{"compound": "YAu₂Ga", "space_group": "P6₃/mmc", "method": "r2SCAN", "number of electrons in occupied 4p states per Ga atom": 2.5, "centre of gravity of the occupied Ga 4p states with respect to the Fermi energy [eV]": -3.26}
{"compound": "Sr₃Ni₂Rh₇", "space_group": "R3̄m", "method": "r2SCAN", "Fermi-level density of states [per eV per atom]": 0.84}
{"compound": "YFe₂In", "space_group": "Pmma", "method": "r2SCAN", "number of electrons in occupied 5p states per In atom": 2.5, "centre of gravity of the occupied In 5p states with respect to the Fermi energy [eV]": -2.48}
{"compound": "Na₂NpPuN₄", "space_group": "P2/m", "method": "r2SCAN", "NV (300 K) [cm^-3]": 1e+20, "separation of the two highest valence bands in the VBM spin channel [eV]": 0.05, "energy distance to the opposite-spin VBM [eV]": 0.62}
{"compound": "C2H6AlCl3Se", "space_group": "Pbcm", "method": "r2SCAN+rVV10", "VB1–VB2 splitting [eV]": 0.00}
{"compound": "MgCoRu₂C", "space_group": "P4/mmm", "method": "r2SCAN", "net spin moment [μ_B/atom]": 0.00}
{"compound": "Zr₂Au₆Zn", "space_group": "C2/m", "method": "r2SCAN", "unscreened Drude plasma energy [eV]": 3.62, "smallest principal Drude plasma energy ħω_p [eV]": 3.17, "lowest bulk plasmon energy [eV]": 11.86, "fraction of incident sunlight absorbed by an opaque specimen [%]": 46, "daylight transmission at 10 nm thickness [%]": 22, "hyperbolic bandwidth [eV]": 0.00}
{"compound": "CaPtBr5", "space_group": "C2/c", "method": "r2SCAN+rVV10", "CIE 1976 lightness": 60, "redness (a*)": 3, "CIELAB yellow-blue coordinate b*": 11, "metric chroma C*ab": 11}
{"compound": "Cs2NaCoO4", "space_group": "P21/m", "method": "r2SCAN+U", "mean Bader basin volume V_Bader of Cs [Å^3]": 33.1, "mean Bader basin volume V_Bader of Na [Å^3]": 8.4, "mean Bader basin volume V_Bader of Co [Å^3]": 8.0, "mean Bader basin volume V_Bader of O [Å^3]": 17.0}
{"compound": "Pd₃Te₄", "space_group": "R3̄m", "experimental value": "Pd1.5Te2 (alloy): band gap 0 eV (a metal, no gap)", "method": "HSE06", "calculated band gap with SOC [eV]": 0.00}
{"compound": "BiMg₂IrO₈", "space_group": "Cmmm", "method": "r2SCAN", "calculated band gap with SOC [eV]": 0.00}
{"compound": "Au4SnP10", "space_group": "R3m", "method": "r2SCAN", "reflectivity at 450 nm [%]": 45, "reflectivity at 550 nm [%]": 46, "reflectivity at 633 nm [%]": 43, "reflectivity at 650 nm [%]": 41}